DFT results

Q: What does vdW-DF-cx give for Na2H3CO4F [P2_1/m] (-1% biaxial strain in the (010) plane) (remark: doubtful)?
A: The harmonic average of the effective mass of holes over crystal directions is 5.460 m₀.

Task: estimate the DFT-PBEsol result for Ba3SrTa2O9 [P63/mmc] (-0.8% biaxial strain in the (10-10) plane).
Answer: harmonic average of the effective mass of holes over crystal directions 2.502 m₀, E_strained − E_unstrained 1.202 meV/atom and ⟨σ_∥⟩ (tension positive) -1.276 GPa

Q: What does DFT-PBE give for Pb3ZnSe4 [R-3m] (remark: doubtful: the gap is so narrow that the bands may be inverted)?
A: The harmonic average of the effective mass of holes over crystal directions is 0.126 m₀.

Q: What does DFT (LDA) give for SnGe3O8 [C2/m] (-1% uniaxial strain along [001])?
A: The harmonic average of the effective mass of holes over crystal directions is 1.306 m₀, the E_strained − E_unstrained is 0.552 meV/atom and the applied uniaxial stress (σ > 0 for tension) is -1.688 GPa.

Task: estimate the GLLB-SC result for SnHf3Se8 [P-4].
Answer: harmonic average of the effective mass of holes over crystal directions 1.504 m₀

Task: estimate the DFT-r2SCAN result for Ca2In2O5 [Pmm2] (remark: doubtful).
Answer: harmonic average of the effective mass of holes over crystal directions 1.466 m₀

Q: What does DFT-PBEsol give for Ta3NbO10 [Pm] (remark: doubtful)?
A: The harmonic average of the effective mass of holes over crystal directions is 2.155 m₀.

Q: What does DFT-PBEsol give for HfGeSi2O8 [I-4m2] (+2% biaxial strain in the (110) plane)?
A: The harmonic average of the effective mass of holes over crystal directions is 1.835 m₀, the E_strained − E_unstrained is 7.688 meV/atom and the ⟨σ_∥⟩ (tension positive) is 6.177 GPa.

Task: estimate the DFT-PBE result for Tl3AsSe2S [Cm] (+1.6% uniaxial strain along [001], other dimensions held).
Answer: harmonic average of the effective mass of holes over crystal directions 0.487 m₀, E_strained − E_unstrained 0.517 meV/atom and applied uniaxial stress (σ > 0 for tension) 0.332 GPa

Task: estimate the DFT-r2SCAN result for Mg3Cd3SeTe5 [P3m1].
Answer: harmonic average of the effective mass of holes over crystal directions 0.369 m₀

Q: What does DFT (LDA) give for AlInGa2S6 [R3] (+3% uniaxial strain along [11-20])?
A: The harmonic average of the effective mass of holes over crystal directions is 0.582 m₀, the E_strained − E_unstrained is 5.515 meV/atom and the applied uniaxial stress (σ > 0 for tension) is 3.280 GPa.

Q: What does DFT-PBE give for HfGeO4 [Cmmm]?
A: The harmonic average of the effective mass of holes over crystal directions is 1.752 m₀, the Hill-averaged shear modulus G_H is 101.8 GPa, the Young's modulus (Voigt–Reuss–Hill average) is 260.4 GPa, the Poisson's ratio (Voigt–Reuss–Hill average) is 0.278 and the longitudinal wave velocity of the polycrystalline aggregate is 6.598 km/s.

Q: What does r2SCAN+rVV10 give for Mo2SSe3 [P-3m1] (-0.75% biaxial strain in the (0001) plane)?
A: The harmonic average of the effective mass of holes over crystal directions is 1.095 m₀.

Q: What does DFT-PBE give for cubic SrZrO3 [Pm-3m] (remark: doubtful)?
A: The harmonic average of the effective mass of holes over crystal directions is 1.276 m₀.

Task: estimate the mBJ result for CdPbTe2 [P3m1] (on the lattice of CdHgTe2).
Answer: harmonic average of the effective mass of holes over crystal directions 0.430 m₀

Task: estimate the DFT-PBE result for a sheet of InBiSb4Se6Te3 (+2.4% biaxial strain in its plane).
Answer: harmonic average of the effective mass of holes over crystal directions 0.668 m₀

Q: What does vdW-DF2 give for Sc4InAlN6 [Cm]?
A: The harmonic average of the effective mass of holes over crystal directions is 0.763 m₀.

Q: What does DFT-PBEsol give for Sr2HfTiO6 [Pmm2] (-2.4% biaxial strain in the (001) plane) (remark: doubtful)?
A: The harmonic average of the effective mass of holes over crystal directions is 1.354 m₀.

Q: What does DFT-PBEsol give for CSi3O8 [Cmmm]?
A: The harmonic average of the effective mass of holes over crystal directions is 1.345 m₀.

Q: What does DFT-PBE give for Li2SbNbO6 [R-3] (-2% uniaxial strain along [11-20])?
A: The harmonic average of the effective mass of holes over crystal directions is 2.365 m₀.

Q: What does DFT (LDA) give for Ca3NP [Pm-3m]?
A: The harmonic average of the effective mass of holes over crystal directions is 0.223 m₀, the Hill-averaged shear modulus G_H is 60.00 GPa, the Young's modulus (Voigt–Reuss–Hill average) is 141.8 GPa, the elastic modulus C11 is 175.9 GPa and the elastic modulus C12 is 23.24 GPa.

Q: What does GLLB-SC give for AlPO4 [I-4]?
A: The harmonic average of the effective mass of holes over crystal directions is 4.488 m₀.

Task: estimate the LAK result for MoWS2Se2 [P-6m2].
Answer: harmonic average of the effective mass of holes over crystal directions 0.696 m₀

Task: estimate the mBJ result for RbTcO4 [I4_1/a] (at 3 GPa) (remark: doubtful).
Answer: harmonic average of the effective mass of holes over crystal directions 5.385 m₀